Zn<sub>2</sub>SnSiO<sub>6</sub> [R3]; MACE-MPA-0 (machine-learned potential); formation energy per atom -1.9 eV atom⁻¹
TiWAl<sub>2</sub>Co<sub>2</sub> [P-4m2], superlattice period 2 + 2; PBE; formation energy per atom -0.2 eV atom⁻¹
Ca2SrMgSi2 [P21/c], 2 + 2 superlattice; PBE; formation energy per atom -0.4 eV atom⁻¹
HfSeTe [C2/m]; PBE+D3(BJ); formation energy per atom -1.1 eV atom⁻¹
niobium(IV) sulfide, two-dimensional structure; r2SCAN+rVV10; formation energy per atom -1.2 eV atom⁻¹
silver gallium ditelluride [P3m1]; PET-MAD-S 1.6 (machine-learned potential); formation energy per atom -0.3 eV atom⁻¹ [expt.: AgGaTe2 (I-42d): formation enthalpy -140.2 kJ/mol]
HfTaNbC<sub>3</sub> [P3m1]; PET-OMat-S (machine-learned potential); formation energy per atom -0.8 eV atom⁻¹
Heusler LiAg<sub>2</sub>Sn [Fm-3m]; LAK (remark: doubtful: it includes the strain energy of another functional's geometry); formation energy per atom 0.0 eV atom⁻¹
TiSiGe<sub>2</sub> [P-4m2]; LDA (remark: doubtful: it includes the strain energy of another functional's geometry); formation energy per atom 0.4 eV atom⁻¹
La<sub>2</sub>SbO<sub>2</sub> [I4/mmm]; MACE-MPA-0 (machine-learned potential); formation energy per atom -2.8 eV atom⁻¹
HfTiPd<sub>2</sub>Cd<sub>2</sub>Zn<sub>2</sub> [Pmm2], superlattice period 2 + 2; PET-MAD-S 1.6 (machine-learned potential) (remark: doubtful: it relaxed to a cell whose proportions differ from the given one's by over 8%); formation energy per atom -0.2 eV atom⁻¹
In<sub>4</sub>P<sub>2</sub>SbAs [P-4m2], superlattice period 2 + 2; PBE; formation energy per atom -0.2 eV atom⁻¹
MgCdSi<sub>2</sub>P<sub>4</sub> [I-4]; PBEsol; formation energy per atom -0.3 eV atom⁻¹
LiScS<sub>2</sub> [P-6m2]; PET-MAD-S 1.6 (machine-learned potential); formation energy per atom -1.9 eV atom⁻¹
PbSnSeTe [R3m]; LDA (remark: doubtful: it includes the strain energy of another functional's geometry); formation energy per atom -0.4 eV atom⁻¹
CoCu [P4/nmm], superlattice period 2 + 2; PBEsol (remark: doubtful: it includes the strain energy of another functional's geometry); formation energy per atom 0.1 eV atom⁻¹
Co<sub>2</sub>AuZn [C2/m]; PET-OMat-S (machine-learned potential); formation energy per atom 0.1 eV atom⁻¹
hexagonal trisodium phosphide; PBEsol; formation energy per atom -0.3 eV atom⁻¹ [expt.: formation enthalpy -32 kcal/mol (Na3As type)]
half-Heusler DyPtBi; r2SCAN (remark: doubtful: it includes the strain energy of another functional's geometry); formation energy per atom -1.0 eV atom⁻¹
Li<sub>2</sub>VSeS [Cmm2], superlattice period 2 + 2; SevenNet-l3i5 (machine-learned potential); formation energy per atom -0.9 eV atom⁻¹
Zn<sub>4</sub>S<sub>2</sub>TeSe [P-4m2], superlattice period 3 + 3; PBEsol; formation energy per atom -0.6 eV atom⁻¹
TaSnS<sub>4</sub> [P2/m]; PBE+D3(BJ); formation energy per atom -0.8 eV atom⁻¹
ZrSnSe<sub>2</sub>S<sub>2</sub> [P2/m], superlattice period 4 + 4; PBE+D3(BJ); formation energy per atom -0.9 eV atom⁻¹
PtPdTe<sub>2</sub>Se<sub>2</sub> [P2/m], superlattice period 1 + 1; PBE+D3(BJ); formation energy per atom -0.3 eV atom⁻¹